{"formula": "SbGaO₂Se", "sg": "No. 99", "xc": "DFT-PBEsol", "lattice constant a [Å]": 3.753, "lattice constant c [Å]": 5.795, "density [g/cm³]": 6.152, "mean distance to the nearest neighbour [Å]": 2.132, "mean distance from Se to its nearest neighbour [Å]": 2.344}
{"formula": "MgNi₄P₂", "sg": "No. 136", "case": "neutral nickel vacancy, cell size N_atoms = 28", "xc": "DFT (r2SCAN)", "mean outward shift of the defect site's first shell of neighbours [Å]": -0.018, "largest shift of a host atom [Å]": 0.069}
{"formula": "Mg5AgSn4", "sg": "P4/mmm", "case": "(110) surface, 4.7 Å film", "xc": "DFT (r2SCAN)", "work function [eV]": 4.1}
{"formula": "beta-ZnP₂", "sg": "No. 14", "experiment": "ZnP2 (phase not stated): formation enthalpy -101.7 kJ/mol (298 K)", "xc": "DFT (r2SCAN)", "energy of formation [eV per atom]": -0.3}
{"formula": "Ni₃S₂(0001) surface", "sg": "No. 155", "case": "film 4.7 angstroms in thickness", "xc": "DFT (r2SCAN)", "work function [eV]": 5.4}
{"formula": "ZnAl₂SiAs₄", "sg": "No. 121", "xc": "DFT (LDA)", "bulk modulus [GPa]": 77}
{"formula": "ZrPo(10-10) surface", "sg": "No. 194", "case": "film 16.3 angstroms in thickness", "xc": "DFT-PBEsol", "computed band gap [eV]": 0.0}
{"formula": "MnNi₃(100) surface", "sg": "No. 139", "case": "film 3.5 angstroms in thickness", "xc": "DFT (r2SCAN)", "remark": "not the ground state", "net moment [μB per atom]": 1.6}
{"formula": "Y₄CuIn(110) surface", "sg": "No. 11", "case": "film 8.3 angstroms in thickness", "xc": "hybrid DFT (HSE06)", "remark": "doubtful: it includes the strain energy of another functional's geometry", "surface energy [J/m²]": 1.1}
{"formula": "MnFe₅Ni₄", "sg": "No. 123", "xc": "DFT-PBEsol", "energy of formation [eV per atom]": 0.0}
{"formula": "PtPS", "sg": "No. 198", "case": "chlorine dopant on a sulfur site, 1 of 16 replaced", "xc": "hybrid DFT (HSE06)", "remark": "doubtful: it includes the strain energy of another functional's geometry", "substitution energy [eV]": 1.0}
{"formula": "MgH₂OCl₂(100) surface", "sg": "No. 62", "case": "film 8.8 angstroms in thickness", "xc": "BLYP", "electron affinity [eV]": 1.8}